Calculated properties

compound & space group & system & functional & remark & result \\
\hline
HfO2 & Pca21 & Si migration by the vacancy mechanism, path: the lowest for long-range travel along one line, on Hf's site, paired with a vacancy of Hf, charge -4 & DFT-HSE06 & not checked against measurements & diffusion barrier 3.66 eV \\
a-Al$_2$O$_3$ slab with 7.2 surface OH per nm² & - & (dimethylamino)dimethyl(3,3,3-trifluoropropyl)silane adsorbed, surface cell area 1.11 nm² & optB88-vdW//r²SCAN+rVV10 & not checked against measurements; one patch of a glass that a learned potential made; the slab has a lower form & non-dissociative adsorption energy (negative if bound) -1.58 eV \\
amorphous InGaZnO$_4$ & - & Zn atom (bonded to 4 O; 3.00 Å from the defect) at an O vacancy holding one H (charge +1; as H on metal; the missing O was bonded to 3 In; nearest metals In at 2.0 Å, In at 2.1 Å, In at 2.3 Å, Zn at 3.1 Å and In at 3.1 Å) & DFT-r2SCAN & such values missed their lab check; a learned potential made the glass & ⁶⁷Zn quadrupole coupling constant (C_Q) 27.5 MHz; EFG asymmetry parameter η 0.53 \\
reaction Ru(acac)3* → Ru(CH3C(O)CC(CH3)O)(acac)2* + H* on Al-terminated RuAl(100) & - & acac: acetylacetonate & harmonic transition-state theory on optB88-vdW//rev-vdW-DF2 & the same calculation in rev-vdW-DF2 missed its lab check on barriers; close to its periodic image, so may depend on the cell's size; a much lower path may exist & log10 k$_b$ (s⁻¹ per site, unit coverages) at 300 °C -28.0 \\